First-principles data

Calculations on PtPd3CoNi5 (Pmm2, No. 25) with r2SCAN meta-GGA yield a formation energy of 0.00 eV per atom.
Calculations on Ru3RhNiAl5 (P4mm) with HSE06 hybrid DFT yield a formation energy of -0.97 eV per atom.